Cs2KCrF7 [No. 127] was studied in PBE+U, where its a-axis lattice constant equals 8.407 Å and its unit cell dimension c equals 6.335 Å.